First-principles data

r2SCAN meta-GGA gives a Zn atom (bonded to 4 O; 3.88 Å from the defect) at interstitial H (charge -1; as H on metal; nearest metals Zn at 1.7 Å, Zn at 1.7 Å, Zn at 2.8 Å, Zn at 3.1 Å and Ga at 3.2 Å) in amorphous Ga-Zn oxide (Ga:Zn = 1:1) (remark: such values missed their lab check; a learned potential made the glass; usually not the lowest form at this charge) a quadrupole coupling C_Q of ⁶⁷Zn of 20.9 MHz and a field-gradient asymmetry η of 0.32.